DFT results

At the r2SCAN+rVV10 level, the etch step (*Ge)SiH(OH)2 + HF(g) → *GeH + SiHF(OH)2(g) (HF breaking the last Si-Ge back bond) on Ge(111) surface with each topmost Ge atom bonded to one H atom (cell area 1.25 nm²) shows a product Ge-H bond length (new bond) of 1.54 Å.